[r2SCAN+rVV10] monoclinic La₂GaGe₂ (space group C2/m): bulk modulus = 68 GPa
[r²SCAN] monoclinic NaInSb (space group C2/m): bulk modulus = 25 GPa